Calculated properties

According to transition-state theory on optB88-vdW//r²SCAN+rVV10 (no better than guessing on published processes), the initial uptake of RuO4 after the inhibitor 1,3-dimethylimidazol-2-ylidene (100 Pa; a layer with a one-molecule gap in each cell wherever it stays) on clean Ru(0001) vs. SiOCH modelled as methylated a-SiO2 with 2.8 Si-CH3/nm² and 1.4 OH/nm² (10 Pa precursor partial pressure) (remark: r2SCAN+rVV10 missed its lab check on sticking probabilities; first steps on ideal surfaces, not a film's selectivity; one patch of a glass that a learned potential made; the slab may have a lower form; this approach missed its lab check on selectivity; uptake on Ru(0001) may be too high; uptake on SiOCH may be too low) has a log10[uptake rate on Ru(0001) / uptake rate on SiOCH] at 150 °C of 12.0, a log10[uptake rate on Ru(0001) / uptake rate on SiOCH] at 250 °C of 10.5 and a log10[uptake rate on Ru(0001) / uptake rate on SiOCH] at 350 °C of 9.5.